First-principles data

Within r2SCAN, the Mg-O pair (Mg on Cu's site and interstitial O) in Cu (Fm-3m, cubic) (supercell, N_sites = 108) (remark: not checked against measurements; only an order of magnitude, with no vibrational entropy) is found to have a log10 of the equilibrium association constant K = [XY]/([X][Y]) in dilute solution at 100 °C (pair and free-solute concentrations per host atom) of 11.5 and a log10 of the equilibrium association constant K = [XY]/([X][Y]) in dilute solution at 400 °C (pair and free-solute concentrations per host atom) of 6.7. The Mn-N pair (Mn on Al's site and interstitial N) in Al (Fm-3m) (108-site supercell) was studied in RPBE on rescaled r2SCAN geometries (remark: not checked against measurements; takes r2SCAN's k-mesh correction, which is too large for this functional; may not be converged with the k-mesh; only an order of magnitude, with no vibrational entropy), where its log10 of the equilibrium association constant K = [XY]/([X][Y]) in dilute solution at 100 °C (pair and free-solute concentrations per host atom) equals 2.1 and its log10 of the equilibrium association constant K = [XY]/([X][Y]) in dilute solution at 400 °C (pair and free-solute concentrations per host atom) equals 1.7.